{"formula": "Au3Ag3In2", "sg": "P3m1", "case": "V_In^{0} (next to 3 Ag and 6 In), calculated in a cell of 32 atoms", "xc": "TM", "DOS within ~0.4 eV of E_F [states/eV per atom]": 0.344}
{"formula": "SrPtIn", "sg": "P213", "case": "(001) surface, 10.5 Å film", "xc": "PBEsol", "surface energy per unit area [J/m2]": 0.81}
{"formula": "BaMgH4", "sg": "Cmcm", "case": "(110) slab, 11.8 Å thick layer", "xc": "PBEsol", "theoretical E_gap [eV]": 1.95}
{"formula": "TiPt", "case": "thin film exposing the (110) face, film thickness ~8 Å", "xc": "HSE06", "theoretical E_gap [eV]": 0.00}
{"formula": "Lu2TlF7", "sg": "Cmmm", "xc": "PET-MAD-S 1.6 (machine-learned potential)", "remark": "without LO-TO splitting", "highest-frequency Γ mode without LO–TO splitting [cm-1]": 508}
{"formula": "Mg7Pd2Ag", "sg": "P3m1", "xc": "HSE06", "theoretical E_gap [eV]": 0.00}
{"formula": "CdCN2", "sg": "R-3m", "case": "Mn_Cd, 6.25% Mn doping", "xc": "HSE06+SOC", "theoretical largest gap near E_F [eV]": 3.424, "theoretical HOMO-LUMO energy gap ΔE_HL [eV]": 3.424, "total spin magnetic moment of the cell [μ_B]": 4.999, "max. atomic spin moment m_s [μ_B]": 4.565, "magnitude of the largest atomic orbital magnetic moment [μ_B]": 0.001}
{"formula": "Zr3Au2Zn4", "case": "thin film exposing the (001) face, ~14 Å thick ({10-11} of the parent hexagonal lattice), outermost Zn replaced by Hg", "xc": "PBEsol", "E_vac − E_F [eV]": 4.40}
{"formula": "Al3Ga2N3As2", "sg": "C2", "xc": "PBE0", "remark": "doubtful: it includes the strain energy of another functional's geometry", "formation energy referenced to the C2 phases of Ga5N3As2 and Al5N3As2 [meV per atom]": 33.90}
{"formula": "CsRbAuP", "sg": "P2_1/m", "xc": "r2SCAN", "lattice constant a [Å]": 6.379, "b lattice parameter [Å]": 6.579, "lattice parameter c [Å]": 6.740}
{"formula": "ZrNbGa", "sg": "I4/mmm", "case": "(100) slab, 5.7 Å thick layer", "xc": "HSE12s", "E_vac − E_F [eV]": 3.61}
{"formula": "KRhTe2", "sg": "R3m", "case": "(11-20) slab, 10.2 Å thick layer", "xc": "LDA", "remark": "doubtful: it includes the strain energy of another functional's geometry", "surface energy per unit area [J/m2]": 0.69}
{"formula": "Rb2NiAs2", "sg": "Cmcm", "case": "(100) slab, 6.8 Å thick layer", "xc": "BEEF-vdW", "remark": "doubtful: it includes the strain energy of another functional's geometry", "surface energy per unit area [J/m2]": 0.28}
{"formula": "PtIn5", "sg": "P21/m", "xc": "r²SCAN+SOC", "DOS within ~0.4 eV of E_F [states/eV per atom]": 0.379}
{"formula": "CsInVCl6", "sg": "P312", "case": "(11-20) slab, 6.5 Å thick layer", "xc": "r2SCAN", "remark": "not the ground state", "IP [eV]": 5.00}
{"formula": "CoNi2Zn", "sg": "I4/mmm", "xc": "PBEsol+DMFT", "largest screened d-shell local moment in the paramagnetic phase [μ_B]": 1.308, "maximum instantaneous local moment of a d shell [μ_B]": 1.706}